Calculated properties

When the ordered LaP₀.₂As₀.₈ (010) surface (space group Immm) (12.2 Å film) is calculated with r2SCAN+D3(BJ)-ATM, the electron affinity χ is 3.7 eV.
We ran HSE06 on the ordered In₀.₅Ga₀.₅P (112̄0) surface (space group R3̄m) (6.0 Å film) and found that its electron affinity χ is 4.5 eV.
When the (11-20) surface of KBiSSe (space group R3m) (10.4 Å film) is calculated with HSE12s, the electron affinity χ is 3.0 eV.
We ran LAK on the (110) surface of KF (space group Pm-3m) (11.2 Å film) and found that its electron affinity χ is 0.4 eV.